WAl$_{2}$ (space group Cmcm, #63) | r²SCAN | interband ε2 (0.5 eV): 20 | interband ε2 (0.75 eV): 13 | interband ε2 (1 eV): 23 | interband ε2 (1.25 eV): 16 | interband ε2 (1.5 eV): 13 | interband ε2 (2 eV): 14
CmO2 (space group Fm-3m) | r²SCAN | interband ε2 (3 eV): 0.67 | interband ε2 (5 eV): 3.1